{"formula": "BIr2", "sg": "#194", "xc": "r2SCAN", "mean absorption of a small sphere in water from 700 to 1350 nm [μm² per μm³]": 4.8, "mean absorption of a small sphere in water from 400 to 700 nm [μm² per μm³]": 14.5}
{"formula": "AsCaNi", "sg": "#109", "xc": "r2SCAN", "mean absorption of a small sphere in water from 700 to 1350 nm [μm² per μm³]": 8.0, "mean absorption of a small sphere in water from 400 to 700 nm [μm² per μm³]": 31.8}
{"formula": "Al6Rh4Y", "sg": "#187", "xc": "r2SCAN", "mean absorption of a small sphere in water from 700 to 1350 nm [μm² per μm³]": 4.8, "mean absorption of a small sphere in water from 400 to 700 nm [μm² per μm³]": 19.1}
{"formula": "KRh2As2", "sg": "I4/mmm", "xc": "r2SCAN", "mean absorption of a small sphere in water from 700 to 1350 nm [μm² per μm³]": 8.1, "mean absorption of a small sphere in water from 400 to 700 nm [μm² per μm³]": 14.1}